According to PET-OMat-S (machine-learned potential), V₅ZnC₂ in Immm, #71 has an incompressibility of 197 GPa.

At the rev-vdW-DF2 level, Ag2MoBr6 in R-3 shows a net spin moment of 0.22 μ_B/atom.